DFT results

[r2SCAN on HSE06 geometries] cubic boron nitride, nitrogen-site carbon paired with nitrogen-site carbon, charge -1, spin 1/2, about C2v symmetry, nucleus: B with 4 N at 1.56 to 1.57 Å, 3.97 Å from the atom with the most spin, mean of 2 alike: C_Q(¹¹B) = -0.10 MHz, Voronoi spin population of the atom = 0.006 electrons